Computed values

We ran r2SCAN+rVV10 on a shorted capacitor of polar (Pca21) Hf0.5Zr0.5O2 (111) between Ru(0001) electrodes (6 cation planes thick, ordered alloy, hcp Ru strained to fit the film, abrupt single-domain model, polarization counted from cubic fluorite, with Pt in place of the metal of the electrode's first plane at its top interface, polarized away from the top interface, at the interface that the polarization points away from) (remark: not checked against measurements) and found that its O(film)–Pt(electrode) contacts per unit interface area is 6.6 per nm², its minimum distance between O in the film and Pt in the electrode is 2.04 Å, its mean interfacial bond length between film O and electrode Pt is 2.20 Å, its Hf(film)–Pt(electrode) contacts per unit interface area is 13.3 per nm², its minimum distance between Hf in the film and Pt in the electrode is 3.11 Å and its mean interfacial bond length between film Hf and electrode Pt is 3.50 Å.